Calculated properties

BiSF (space group P63mc) by DFT (LDA) => calculated band gap 1.59 eV
FeRb2O4 (space group Cmcm), in the ferromagnetic phase by DFT-HSE06 => calculated band gap 3.15 eV
Ni4Co4N (space group I4/mmm), under uniaxial strain of +3.6% in the [001] direction, other dimensions fixed by DFT-HSE06 => calculated band gap 0.00 eV
Cd2Zr (space group I4_1/amd), (001) plane strained biaxially by -0.75% by DFT-r2SCAN => calculated band gap 0.00 eV
Bi4InAlSe8 (space group P2/m), -2% strain applied along the [100] axis by DFT-r2SCAN => calculated band gap 0.00 eV
Cu4NiU (space group F-43m) by DFT-HSE06 => calculated band gap 0.54 eV
Na2PtC6N6 (space group P-31m) by evGW@r²SCAN => calculated band gap 10.08 eV
C14H16Cl2N2O6 (space group P-1), under 1 GPa by r²SCAN+D3(BJ) => calculated band gap 1.61 eV
Zr2InN (space group P63/mmc), +1.6% biaxial strain in the (0001) plane by DFT-HSE06 => calculated band gap 0.00 eV
Ba2PH (space group P4/nmm), at the lattice parameters of Ba2AsH by GW (G₀W₀@HSE06) => calculated band gap 1.75 eV
PbHfMg2 (space group P4/mmm), sheared by +2.25% between the [100] and [001] axes by WC => calculated band gap 0.00 eV
FeCaOTe (space group P2_1/m), (001) plane strained biaxially by +2% by DFT-HSE06 => calculated band gap 2.57 eV
BaCaTi2O6 (space group Amm2), -1.5% biaxial strain in the (010) plane by DFT-PBEsol => calculated band gap 2.06 eV
BeMg5SSe5 (space group R3) by evGW0@r²SCAN => calculated band gap 4.79 eV
MnAgNaTe2 (space group Cm), under 1 GPa by DFT-r2SCAN => calculated band gap 1.18 eV
SnCuNa2Cl6 (space group R3), under 2 GPa by DFT-PBEsol => calculated band gap 0.00 eV
C12H14N4O2 (space group P2_1/c) by r²SCANh => calculated band gap 4.06 eV
Zn2CuPdCa4 (space group P-6m2) by HSE06+D3(BJ) => calculated band gap 0.00 eV
Sn3WS4Te4 (space group P-6m2), at the lattice parameters of WMo3S4Te4 by r²SCAN+D3(BJ) => calculated band gap 0.00 eV
Al7Mo6 (space group R-3m), +2% strain applied along the [0001] axis by DFT-PBEsol => calculated band gap 0.00 eV
α-In2Te3 by HSE06+D3(BJ) (remark: doubtful: the gap is so narrow that the bands may be crossed or inverted) => calculated band gap 0.12 eV; vs experiment: In2Te3 (sphalerite, high-temperature, F-43m): band gap 1.0 eV (298 K, approximate)
Ar (space group Im-3m), at 2 GPa by HLE17 => calculated band gap 11.20 eV; vs experiment: Ar (solid) at ambient pressure: band gap 14.2 eV (between occupied and unoccupied single-particle bands)
PtMoSi (space group Cmmm) by HISS+SOC => calculated band gap 0.00 eV
Sr2Bi2O2Se3 (space group C2/m) by B1WC => calculated band gap 1.88 eV